trigonal SrFeCr2O8 (P-3m1, #164), neutral V_{O} (1-fold site), 36-atom cell; DFT (r2SCAN); maximum site-projected spin moment: 3.752 μB
Fe2P2O7 (C2/m); DFT (PBEsol); maximum site-projected spin moment: 3.482 μB